[HSE06] monoclinic ZrO2 in P21/c, Cr on the Zr site, charge -1, spin 3/2, about C1 symmetry, nucleus: O with 1 Cr at 1.93 Å and 2 Zr at 2.02 to 2.14 Å, 1.93 Å from the atom with the most spin: p-projected spin magnetization within the atom's PAW sphere = -0.001 electrons
[RPBE//rev-vdW-DF2] adlayer of CN on Al/Cu-terminated η2-CuAl(001) (axes b < c < a), 1.23 nm² cell (remark: not checked against measurements; the surface itself rearranges; may be far too high, as forms that rebuild the surface were set aside): mean formation energy per adsorbate at 9.7 per nm², referenced to CH4(g), NH3(g) and H2(g) = 3.16 eV
[ωB97M-V/C-PCM//B3LYP-D4] aqueous reaction HOCl + H16OSi10 (SMILES O[SiH]1[SiH]2[SiH2][SiH]3[SiH2][SiH]([SiH2]2)[SiH2][SiH]1[SiH2]3) → HCl + H16O2Si10 (SMILES O[Si]1(O)[SiH]2[SiH2][SiH]3[SiH2][SiH]([SiH2]2)[SiH2][SiH]1[SiH2]3), undissociated molecules at 1 mol/L in pure water, no explicit solvent (remark: checked against only a few measurements): Gibbs free energy of reaction at 25 °C = -348.0 kJ/mol
[r2SCAN with HSE06 band edges] cubic SrTiO3 in Pm-3m, Ca on Sr's site: lower end of the stable charge-state range = 0.00 e
[r²SCAN] intermetallic Cu2Al3 in P-3m1, free-standing [2-1-10] NW (diameter 0.47 nm), 5 atoms per repeat, as Al3Cu2 (remark: magnetic here, unlike the bulk, perhaps spuriously; another spin state competes): largest local magnetic moment on any atom = 0.02 Bohr magnetons, minimum local magnetic moment (negative if antiparallel to the largest) = 0.00 Bohr magnetons, signed sum of atomic magnetic moments in the 5-atom cell = 0.05 Bohr magnetons
[harmonic transition-state theory on optB88-vdW//rev-vdW-DF2] (CH3)3CN ligand dissociation Mo((CH3)3CN)2Cl2* → Mo((CH3)3CN)Cl2* + (CH3)3CN* on molybdenum(110) at an O precoverage of 11.4 nm⁻², 1.75 nm² cell (remark: the same calculation in rev-vdW-DF2 missed its lab check on clean surfaces' barriers; the layer rearranges into a higher form than its reference, and a lower one may exist; it may split as it lands; the layer has a lower arrangement that the search missed; may be too fast, as any rise to the separated fragments isn't counted): 200 °C forward rate constant, log10(k/s⁻¹) = 4.9, 300 °C forward rate constant, log10(k/s⁻¹) = 6.4, 400 °C forward rate constant, log10(k/s⁻¹) = 7.5
[LAK ΔSCF on r2SCAN geometries] amorphous indium gallium zinc oxide with an atomic ratio of In:Ga:Zn = 1:2:1, In atom (with a share of the trapped electrons; neighbours O at 2.10, 2.10, 2.44 and 2.47 Å; nearest metal Ga at 2.66 Å; 1.86 Å from the defect) at an O vacancy (charge 0; the missing O was bonded to 1 In and 2 Ga; nearest metals Ga at 1.6 Å, In at 1.9 Å, Ga at 2.4 Å, Zn at 2.8 Å and In at 3.6 Å) (remark: not checked against measurements; a learned potential made the glass): In 3d chemical shift in binding energy, referenced to the average of all In sites in the defect-free film = -0.13 eV
[r2SCAN on r2SCAN+rVV10 geometries] amorphous-phase CaMgSi2O6, reaction Mg-O + HF → Mg-F + H-O of one molecule with one Mg-O bond, at one 1.97 Å bond picked as typical, with the attacked Mg bonded to 4 O, and the leaving O to 1 Si and 2 Mg at angles of 112° and 125° to the bond (remark: the same calculation in r2SCAN+rVV10 missed its lab check on reaction energies; a learned potential made the glass; other bonds change too; the search is unsure in glasses with a metal; the molecule falls apart with no barrier; the attacked bond doesn't fully break): ΔEr with respect to the isolated gas molecule and the empty glass host (exothermic if < 0) = -0.24 eV